Simulation summary

| formula | space group | case | experiment | method | remark | result |
|---|---|---|---|---|---|---|
| InAuAlAs3 | Cm | - | - | PBE+D3(BJ) | - | density of states within about 0.2 eV of the Fermi level 0.471 states/eV per atom |
| Bi₃AlO₆ | No. 8 | - | - | MACE-MPA-0 (machine-learned potential) | without LO-TO splitting | top optical phonon 615 cm-1 |
| cubic perovskite cesium tin triiodide | - | - | - | PBEsol | - | energy of formation -1.11 eV/atom |
| NaAsF₄ | No. 166 | - | - | PBE | - | volume 13.2 Å³/atom |
| PZT 50/50 | No. 225 | - | - | PBEsol | - | density 8.271 g/cm³; mean distance to the nearest neighbour 2.145 Å; lattice constant a 8.049 Å; mean distance from the Pb site to its 12 nearest neighbours 2.846 Å |
| Si₅Ge₃ | No. 215 | - | - | GFN1-xTB (tight binding) | without LO-TO splitting | top optical phonon 412 cm-1 |
| CsKCl2 | R-3m | -0.5% biaxial strain in the (0001) plane | - | PBEsol | - | lattice constant a 4.603 Å; lattice constant c 23.09 Å; density 2.856 g/cm³; mean distance to the nearest neighbour 3.227 Å; shortest distance from K to its first shell of neighbours 3.168 Å; longest distance from K to its first shell of neighbours 3.168 Å |
| 1T-titanium diselenide | - | (0001) in-plane biaxial strain of +2%, no out-of-plane cell relaxation | - | rev-vdW-DF2 | doubtful: the average over energy may be far from the value at the Fermi level itself, and can even change the other way | density of states within about 0.2 eV of the Fermi level 0.341 states/eV per atom |
| Ti₂Sn₂S₅Se₃ | No. 6 | ε_[100] = -0.8%, uniaxial | - | LDA | - | density of states within about 0.4 eV of the Fermi level 0.297 states/eV per atom |
| MgNiO₂ | No. 227 | - | - | PW91 | - | net moment 0.50 μB/atom |
| Sr2TiNbO6 | P4/mmm | -1.2% biaxial strain in the (110) plane | - | PBEsol | - | strain normal to the (110) plane 0.691 % |
| B₃NP₂ | No. 156 | - | - | revTPSS | doubtful: it includes the strain energy of another functional's geometry | energy of formation -0.20 eV/atom |
| BaSrF₄ | No. 129 | biaxial ε∥ = -0.5%, (001) plane | - | HSE06@PBE | - | theoretical smallest direct gap 8.992 eV |
| hexagonal cupric sulfide | - | ε_[0001] = +2.4%, uniaxial | - | r2SCAN+D3(BJ) | - | theoretical band gap 0.00 eV |
| D03 Fe₃Ga | - | - | - | r2SCAN | doubtful: the run may have ended in a false, metastable or unconverged electronic or spin state | elastic constant C11 36.77 GPa; elastic constant C12 218.3 GPa; elastic constant C44 52.83 GPa |
| seifertite (silicon dioxide) | - | - | SiO2 (amorphous): electronic permittivity = 2.13 (293 K, square of refractive index); SiO2 (quartz, P3121): refractive index = 1.5442 (at 589 nm, 293 K) | PBEsol | - | mean electronic relative permittivity 3.533; long-wavelength refractive index (mean over directions) 1.879 |
| ScLuO3 | R-3c | - | - | PBE | - | hole mass (harmonic mean over directions) 0.770 m_e |
| hafnium nitride bromide | - | sheet, +3% in-plane biaxial strain | - | PBE | - | electron affinity 4.39 eV |
| Y₃TlZnP₄ | No. 215 | - | - | PBE | - | energy of formation -0.83 eV/atom |
| rock-salt GeSe | Fm-3m | - | GeSe (Pnma): formation enthalpy = -50.3 kJ/mol (298.15 K) | PBE | doubtful: it includes the strain energy of another functional's geometry | energy of formation -0.23 eV/atom |
| Pb₂NbSnO₆ | No. 99 | - | - | r2SCAN | - | density 8.270 g/cm³; mean distance to the nearest neighbour 2.088 Å; lattice constant a 5.846 Å; lattice constant c 4.242 Å; mean distance from the Nb site to its 6 nearest neighbours 2.034 Å |
| Mg2CdIn2SiO8 | Cm | -0.8% biaxial strain in the (001) plane | - | PBE | - | mean electron mass 0.27 m_e |
| Sn₂S₃Se | No. 44 | ε_[100] = +1.2%, uniaxial | - | LDA | - | theoretical smallest direct gap 0.718 eV |
| orthorhombic dimolybdenum carbide | - | - | - | r2SCAN | - | density of states within about 0.4 eV of the Fermi level 0.547 states/eV per atom |
| La₄LuSc₃O₁₂ | No. 2 | under +4.5% shear between [010] and [100] | - | PBEsol | doubtful | hole mass (harmonic mean over directions) 1.184 m_e |
| Zn₂GeSiN₄ | No. 4 | ε_[100] = -1%, uniaxial | - | PBE+D3 | - | theoretical smallest direct gap 2.587 eV |
| LiCaAgAl | No. 216 | pressure: 5 GPa | - | PBE | - | volume 18.4 Å³/atom |
| Hf₆CO | No. 149 | - | - | PBE | - | volume 17.9 Å³/atom |
| TiTaC | Imma | +0.75% biaxial strain in the (001) plane | - | AM05 | doubtful: the average over energy may be far from the value at the Fermi level itself, and can even change the other way | density of states within about 0.4 eV of the Fermi level 0.616 states/eV per atom |
| BaAl₂HfO₆ | No. 155 | - | - | PBEsol | - | density 7.164 g/cm³; mean distance to the nearest neighbour 1.994 Å; lattice constant a 5.342 Å; lattice constant c 13.11 Å; mean distance from the Ba site to its 3 nearest neighbours 2.491 Å |
| EuSm₂S₄ | No. 122 | - | - | PBE+U | - | volume 22.6 Å³/atom |
| RuCoIr₂Si₈ | No. 10 | ε_[010] = -1.5%, uniaxial | - | PBE | - | theoretical band gap 0.00 eV |